Simulation summary

| crystal | symmetry | theory | result |
|---|---|---|---|
| tetragonal Au2NiIn | I-4m2 | GGA-PBEsol | phonon-limited resistivity at 300 K 11.1 μΩ cm |
| Ge5Si7 | P3m1 | r²SCAN | density 3.665 g/cm³; mean distance to the nearest neighbour 2.385 Å; lattice constant a 3.912 Å; lattice constant c 19.13 Å; mean distance from the Ge site to its 4 nearest neighbours 2.404 Å |